{"compound": "trigonal AgAlS2", "space_group": "P3m1, No. 156", "system": "ε_biax = -0.8% in the (11-20) plane", "method": "SOGGA", "strain energy [meV atom⁻¹]": 1.360, "mean in-plane normal stress in the tension-positive convention [GPa]": -1.488}
{"compound": "rhombohedral BaCuSi2", "space_group": "R-3m, No. 166", "method": "PBEsol", "E_f [eV per atom]": -0.33}
{"compound": "RhPdAg4", "space_group": "Pmmm", "method": "N12", "total magnetic moment per atom [μB/atom]": 0.09}
{"compound": "trigonal Hg6Se5Te", "space_group": "P3m1, No. 156", "method": "r2SCAN", "remark": "without LO-TO splitting", "highest-frequency Γ mode without LO–TO splitting [cm^-1]": 173}